compound	symmetry	system	functional	remark	result
orthorhombic Ag5Al4	Immm, orthorhombic	-2.4% biaxial strain in the (010) plane	EAM (force field)	doubtful: it relaxed to a cell whose proportions differ from the given one's by over 8%	atomic volume 16 Å3/atom
tetragonal FrMnSb	P4/nmm, tetragonal	-	PBEsol	-	mh* (harmonic average over directions) 0.779 m_0; GH 11.61 GPa; Hill Young's modulus EH 27.54 GPa; largest atomic spin magnetic moment 3.762 μ_B; magneto-crystalline anisotropy energy per atom (positive values indicate an easy axis) 0.216 meV per atom
monoclinic NaSnF2Cl	P2_1/m, monoclinic	-	PET-MAD-S 1.6 (machine-learned potential)	without LO-TO splitting	highest phonon wavenumber at q = 0 (without LO–TO splitting) 437 cm^-1
monoclinic Co6AgCu	C2/m, monoclinic	-	PBEsol	-	atomic volume 11 Å3/atom